First-principles data

Formula & Space group & Case & Theory & Remark & Formation energy [eV per atom] \\
\hline
V2CoNiSi2 & No. 164 & (2+2) SL & PBEsol & - & -0.58 \\
Sr2Zn2In4SnPb & P4mm & 2 + 2 superlattice & GAM & doubtful: it includes the strain energy of another functional's geometry & 0.07 \\